We ran r2SCAN on In4Mo2Sc in I4/mmm, No. 139 and found that its density is 8.226 g/cm³, its mean distance to the nearest neighbour is 2.867 Å, its lattice constant a is 7.068 Å, its lattice constant c is 5.627 Å and its mean distance from In to its 9 nearest neighbours is 2.918 Å.
We ran PBEsol on the point defect Ga_As^{×} (site 2 of 2) in Ga8As3Sb5 in Amm2, No. 38 (32-atom cell, from the pure elements) and found that its defect formation energy is 1.36 eV.